DFT results

[r²SCAN] Ti5TaC5 (space group Cm): energy of formation = -0.98 eV/atom
[r²SCAN] CaS3 (space group P-421m): energy of formation = -1.08 eV/atom
[r²SCAN] Co21Ge2B6 (space group Fm-3m): energy of formation = -0.11 eV/atom
[r²SCAN] LiSm2IrO6 (space group P21/c): energy of formation = -2.57 eV/atom
[r²SCAN] Y2Ta3Ge4 (space group Pnma): energy of formation = -0.71 eV/atom
[r²SCANh] Ba3Fe3Ge2NbO14 (space group P321): energy of formation = -2.45 eV/atom
[r²SCAN+rVV10] K3SmBr6 (space group R3): energy of formation = -2.04 eV/atom
[r²SCAN+rVV10] Ca2Ni7P4 (space group Pmn21): energy of formation = -0.80 eV/atom